DFT results

Calculations on Al2O3-SiO2 glass (molar ratio 63.9:36.1) with r2SCAN with HSE06's shift (remark: a learned potential made the glass) yield a calculated Tauc gap of 5.908 eV and a refractive index at 633 nm of 1.642.